Nb on Mo's site beside F on S's site in free-standing monolayer 2H-MoS2 was studied in r2SCAN+rVV10 (remark: not checked against measurements), where its binding energy (positive if they attract) (between neutral defects) equals 1.64 eV.

O on B's site beside O on N's site in free-standing monolayer h-BN was studied in HSE (remark: the same atoms are lower as another defect; depends on the cell's size; not checked against measurements), where its binding energy (positive if they attract) (between neutral defects) equals 6.16 eV.